At the rev-vdW-DF2//r²SCAN+rVV10 level, the reaction 1/2 H2(g) → H(surface) on initially bare Co(0001), after adsorbing 19.0 H per nm² (0.63 nm² cell) (remark: r2SCAN+rVV10 missed its lab check; its electronic state is in doubt) shows a mean reaction energy (from zero up to this coverage) of -0.46 eV and a mean reaction energy (from 14.3 per nm² up to this coverage) of -0.39 eV.

At the BEEF-vdW on rev-vdW-DF2 geometries level, an ordered monolayer of the aminosilane C10H17NSi (O-H* + R-SiMe2(NMe2) → O-SiMe2R* + HNMe2, R = phenyl) on 4H-SiC(0001), with one OH on each top Si atom (2.04 molecules per nm², 1 per cell) (remark: not checked against measurements; on the hexagonally stacked one of this polytype's two terraces; the reference surface relaxed to a lower form) shows a reaction energy per molecule (from the uncoated surface and the gas, negative if favourable) of -0.25 eV.

At the rev-vdW-DF2//r²SCAN+rVV10 level, the etch step NF3(g) → 2 F (each on 1 Zr) + F (on 2 Zr) + N (on 1 O), which forms NO, with the surface's Zr-O and Zr-O parted, where the NO is held as a cation (NF3 breaking its N-F bond) on clean (1̄11)-oriented slab of monoclinic ZrO₂ (1.33 nm² cell) (remark: not checked against measurements) shows an adsorption energy before reaction (negative if bound) of -0.33 eV and a reaction energy (from the separated reactants to the product) of -5.13 eV.

According to HSE06, a Ge atom (bonded to 2 Ge at 2.46 Å and 1 Si at 2.46 Å; 3.6 Å from the defect's centre; 4.7 Å into the Si0.5Ge0.5 from the interface) at a Si vacancy (charge -2; 2.1 Å into the Si0.5Ge0.5 from the interface) in a stack of fully strained Si₀.₅Ge₀.₅ on Si(001) (remark: one small model of the interface) has an intrinsic-atomic-orbital (IAO) charge of Ge (ground state) of -0.17 e.

According to rev-vdW-DF2, an antiparallel bilayer of CdI2-type ZnCl2 midway between AbC AcB and AbC BaC stacking (sites lettered from the bottom, anions in capitals) (remark: not checked against measurements) has an energy relative to AbC AcB stacking of 9.53 meV per unit cell and an interlayer spacing between the facing atomic planes of 3.162 Å.

At the r²SCAN+rVV10 level, the reaction Hf-N + HCl → Hf-Cl + H-N of one molecule with one Hf-N bond in glassy Hf₂Si₂O₅N₂ (at one 2.12 Å bond picked for a low transition state, with the attacked Hf bonded to 3 O and 2 N, and the leaving N to 1 Si and 2 Hf at angles of 99° and 135° to the bond, at the transition state) (remark: a learned potential made the glass; the attacked bond doesn't fully break) shows a Bader charge of the attacked Hf of 2.54 e, a Bader charge of the leaving N of -1.89 e, a Bader charge of the molecule's Cl of -0.50 e and a Bader charge of the transferred H of 0.36 e.

According to TASK, a silicon dangling bond with three silicon neighbors after oxygen addition, close to the interface of HfSiO₄ with Si(001) (0.6 Å into the Si from interface 2, the lower (001) face of Si against HfSiO4) (remark: one site in one model; shallow levels aren't counted; a lower structure may be missing; the passivant also bonds to other atoms; includes a wider rearrangement of the stack) has a stable charge across the gap of Si of -1 e.

At the optB88-vdW//rev-vdW-DF2 level, the reaction IrCl(CO)3* → Ir(CO)3* + Cl* on Si-terminated IrSi(011) (axes b < a < c) precovered with 3.8 N(CH3)2 per nm² (1.57 nm² cell) (remark: the same calculation in rev-vdW-DF2 missed its lab check on clean surfaces' barriers; it binds differently on the clean surface) shows an energy of the transition state less that on the clean surface, both relative to the gas of 0.26 eV.